1. Y8BiSb5 (I-4): r²SCAN+rVV10 absolute value of the spin moment μ_S at the Y site (SOC included) 0.30 Bohr magnetons, total spin magnetization with SOC 5.16 μB per formula unit